Relaxed structures from a DFT study of gaseous YCp2(SH); name: bis(cyclopentadienyl)(sulfanyl)yttrium

They can include metastable forms and fragments. An ion may have rearranged or come apart. Learned potentials proposed many of the starting structures.

The neutral form of YCp2(SH) (10 C, 11 H, 1 S and 1 Y atoms, singlet), relaxed in ωB97X-D3(BJ):
23
pbc="F F F"
Y -0.506 0.171 -0.04
C 1.575 1.117 -1.259
C 0.462 1.778 -1.839
C -0.116 2.618 -0.854
C 0.639 2.474 0.337
C 1.686 1.549 0.089
H 2.243 0.416 -1.763
H 0.113 1.67 -2.868
H -0.992 3.253 -0.987
H 0.452 2.997 1.278
H 2.451 1.237 0.801
C 0.284 -1.551 1.743
C 1.037 -1.839 0.577
C 0.145 -2.321 -0.413
C -1.16 -2.349 0.148
C -1.075 -1.874 1.478
H 0.684 -1.18 2.689
H 2.114 -1.71 0.461
H 0.419 -2.647 -1.419
H -2.069 -2.68 -0.357
H -1.906 -1.776 2.178
S -2.971 0.898 -0.21
H -3.509 -0.25 0.23

The cation of YCp2(SH) (10 C, 11 H, 1 S and 1 Y atoms, charge +1, doublet), relaxed in ωB97X-D3(BJ):
23
pbc="F F F"
Y -0.493 -0.151 -0.16
C 1.274 1.339 -1.32
C 0.052 1.754 -1.868
C -0.709 2.393 -0.831
C 0.077 2.346 0.37
C 1.291 1.709 0.072
H 2.093 0.859 -1.859
H -0.255 1.661 -2.912
H -1.6 3.003 -0.987
H -0.2 2.786 1.33
H 2.121 1.553 0.762
C 0.581 -1.548 1.69
C 1.377 -1.769 0.535
C 0.586 -2.461 -0.418
C -0.698 -2.682 0.153
C -0.699 -2.122 1.458
H 0.914 -1.074 2.616
H 2.423 -1.483 0.412
H 0.92 -2.807 -1.399
H -1.525 -3.224 -0.31
H -1.527 -2.158 2.169
S -2.986 0.782 -0.373
H -3.019 1.297 0.872

The anion of YCp2(SH) (10 C, 11 H, 1 S and 1 Y atoms, charge -1, doublet), relaxed in ωB97X-D3(BJ):
23
pbc="F F F"
Y 0.086 -0.667 0.061
C 2.692 -0.213 0.416
C 2.026 0.67 1.298
C 1.309 1.612 0.52
C 1.548 1.317 -0.851
C 2.403 0.186 -0.917
H 3.301 -1.071 0.706
H 2.021 0.606 2.387
H 0.689 2.423 0.907
H 1.134 1.857 -1.704
H 2.776 -0.288 -1.824
C -1.787 -0.007 -1.712
C -1.86 0.965 -0.686
C -2.294 0.323 0.502
C -2.514 -1.049 0.197
C -2.198 -1.253 -1.169
H -1.455 0.163 -2.738
H -1.594 2.02 -0.783
H -2.439 0.794 1.475
H -2.83 -1.817 0.904
H -2.244 -2.2 -1.707
S -0.044 -2.188 2.228
H 1.273 -2.183 2.492

The neutral form of YCp(SH) (5 C, 6 H, 1 S and 1 Y atoms, doublet), relaxed in ωB97X-D3(BJ):
13
pbc="F F F"
Y -0.565 -0.207 1.417
C 0.154 1.684 -0.202
C 1.291 0.851 -0.043
C 1.002 -0.403 -0.642
C -0.312 -0.348 -1.161
C -0.842 0.94 -0.886
H 0.063 2.717 0.138
H 2.233 1.134 0.43
H 1.671 -1.264 -0.685
H -0.831 -1.16 -1.675
H -1.829 1.302 -1.176
S -0.778 -2.72 1.618
H -1.257 -2.527 2.866

The cation of YCp(SH) (5 C, 6 H, 1 S and 1 Y atoms, charge +1, singlet), relaxed in ωB97X-D3(BJ):
13
pbc="F F F"
Y -0.557 -0.136 1.398
C 0.159 1.686 -0.214
C 1.283 0.838 -0.022
C 0.971 -0.438 -0.569
C -0.347 -0.381 -1.091
C -0.853 0.93 -0.865
H 0.096 2.742 0.06
H 2.238 1.128 0.424
H 1.631 -1.307 -0.594
H -0.873 -1.197 -1.589
H -1.831 1.302 -1.181
S -0.707 -2.599 1.494
H -1.21 -2.569 2.749

The anion of YCp(SH) (5 C, 6 H, 1 S and 1 Y atoms, charge -1, singlet), relaxed in ωB97X-D3(BJ):
13
pbc="F F F"
Y -0.528 0.007 1.525
C 0.22 1.662 -0.384
C 1.33 0.802 -0.186
C 0.96 -0.493 -0.633
C -0.373 -0.432 -1.102
C -0.834 0.9 -0.948
H 0.174 2.719 -0.116
H 2.292 1.081 0.244
H 1.58 -1.389 -0.584
H -0.956 -1.274 -1.48
H -1.826 1.269 -1.209
S -0.809 -2.549 1.807
H -1.23 -2.304 3.066
